Simulation summary

crystal & space group & case & theory & result \\
\hline
Nb$_2$VRe & No. 10 & uniaxial strain ∥ [010]: +2%, transverse dimensions constant & LDA (VWN) & density of states N(E) averaged over approximately E$_F$ ± 0.2 eV 0.777 states/eV per atom; mean Fermi velocity ⟨v$_F$⟩ 4.899 10⁵ m/s \\
hexagonal hafnium diboride & - & - & PBE & density of states N(E) averaged over approximately E$_F$ ± 0.2 eV 0.097 states/eV per atom \\